We ran r2SCAN with the RPA's correction on a neutral N vacancy in Ni3InN [Pm-3m] and found that its RPA-corrected E_vac (most electronegative element) is -0.04 eV.
We ran r2SCAN on CsTaAs₂O₆ [Cm] and found that its density ρ is 5.13 g/cm3 and its cohesive energy Ec is 5.22 eV/atom.
When GeTeO₅ [P2₁/c] is calculated with r2SCAN+rVV10, the average volume per atom is 10 Å³/atom.
When Na2CaAl2SiO4(PO4)2 [Ibca] is calculated with r2SCAN, the total magnetic moment per atom is 0.0 Bohr magnetons per atom.